Simulation summary

Q: What does DD-PBE0 give for Cl occupying the oxygen site in a-In2O3 (remark: a learned potential made the glass; not checked against measurements; the sites that gave a value needn't be typical; some of the neutral vacancies are shallow in r2SCAN, and may ionise in a larger cell)?
A: The standard deviation over sites of the Fermi level, counted upwards from the conduction band minimum, at which the ion takes two electrons and parts into a neutral O vacancy and a distant ion (charge +1) is 0.12 eV.